Calculated properties

Within PBEsol, MnFeCo<sub>2</sub>Si<sub>2</sub> in Pmc2<sub>1</sub> is found to have a near-Fermi-level density of states (DOS, window half-width ≈ 0.4 eV) of 0.815 states/eV per atom, a spin polarization near the Fermi level of -26.47 % and a largest atomic spin magnetic moment of 2.682 μ_B. MoRu<sub>2</sub>RhAl<sub>2</sub> in P4mm was studied in PET-OMat-S (machine-learned potential), where its min. optical phonon freq. at Γ (imag. as negative) equals 117.3 cm-1. Mg2PdO4 in Cmmm was studied in MACE-MPA-0 (machine-learned potential), where its average volume per atom equals 11.4 A^3/atom. Within sX-LDA, carbon dioxide in P4<sub>2</sub>/mnm (pressurized to 0.5 GPa) is found to have an electron effective mass of 0.67 m_0. Within BEEF-vdW, Zn8SeTe7 in Pmm2 (+1.2% shear strain between [100] and [001]) (remark: doubtful) is found to have an extinction coefficient at 589 nm of 0.259 and an extinction coefficient at 193 nm of 2.490. Within PBEsol, MgAl<sub>2</sub>P<sub>2</sub> in P6<sub>3</sub>/mmc (same cell size and shape as MgIn<sub>2</sub>P<sub>2</sub>) is found to have a near-Fermi-level density of states (DOS, window half-width ≈ 0.2 eV) of 0.052 states/eV per atom, a modulus of rigidity (Hill average) of 27.75 GPa, a VRH Young's modulus of 66.61 GPa, an elastic modulus C<sub>11</sub> of 84.04 GPa, an elastic modulus C<sub>12</sub> of 20.87 GPa and an elastic modulus C<sub>13</sub> of 8.17 GPa. Within r2SCAN, 2H-copper(I) chromite (-0.75% (0001) biaxial strain) is found to have a magnetization M of 0.75 μB per atom. Within PET-OMat-S+D3(BJ) (machine-learned potential), In<sub>2</sub>AlPAs<sub>2</sub> in P3m1 is found to have an elastic modulus C<sub>44</sub> of 26.31 GPa, a Poisson's ratio (Voigt–Reuss–Hill average) of 0.296, a H<sub>V</sub> (empirical estimate) of 4.481 GPa, a polycrystalline P-wave velocity of 4.649 km/s, a polycrystalline shear wave velocity of 2.502 km/s and a Debye temperature Θ<sub>D</sub> from the average sound velocity of 282.4 K. Ba<sub>2</sub>Ga<sub>3</sub>Al<sub>4</sub>Ge in P-4m2 (under biaxial strain of +4.5% in the (001) plane, other dimensions fixed) was studied in PET-MAD-S 1.6 (machine-learned potential), where its E<sub>strained</sub> − E<sub>unstrained</sub> equals 31.13 meV per atom and its mean in-plane normal stress in the tension-positive convention equals 4.444 GPa. Cd<sub>2</sub>CoC<sub>10</sub>N<sub>4</sub>O<sub>8</sub>H<sub>14</sub>Cl<sub>4</sub> in P-1 was studied in DSH, where its calculated band-gap energy equals 6.13 eV. HfPt<sub>2</sub>Ni in I4/mmm was studied in r2SCAN, where its elastic modulus C<sub>13</sub> equals 186.3 GPa, its elastic modulus C<sub>33</sub> equals 340.3 GPa, its elastic modulus C<sub>44</sub> equals 111.1 GPa, its Poisson's ratio (Voigt–Reuss–Hill average) equals 0.319, its polycrystalline P-wave velocity equals 4.549 km/s and its polycrystalline shear wave velocity equals 2.346 km/s. Within LDA, Pb<sub>2</sub>CdSnS<sub>4</sub> in Pmm2 (remark: doubtful: it includes the strain energy of another functional's geometry) is found to have a ΔE<sub>f</sub> of -0.55 eV/atom. Within PBEsol+DMFT, Hf3Zr3VBi2 in P-62m is found to have a largest long-lived d-shell local moment in the paramagnetic state of 0.316 μ_B, a largest equal-time local magnetic moment of any d shell of 1.906 μ_B and an effective mass enhancement of 1.079. Within HSE06, trilithium tantalate in Pmn2<sub>1</sub> (pressurized to 7.5 GPa) is found to have a maximum first-shell bond length around tantalum of 2.008 Å and a relative volume change of -13.23 %. Ba2Y2O5 in P21/c was studied in PBEsol (remark: doubtful: the cell's symmetry or starting geometry may have kept it from a lower structure), where its average volume per atom equals 24.2 A^3/atom. Ti6Ga2Se in Fm-3m was studied in r2SCAN, where its Poisson's ratio (Voigt–Reuss–Hill average) equals 0.330, its polycrystalline P-wave velocity equals 5.632 km/s, its polycrystalline shear wave velocity equals 2.837 km/s and its Debye temperature Θ<sub>D</sub> from the average sound velocity equals 363.2 K.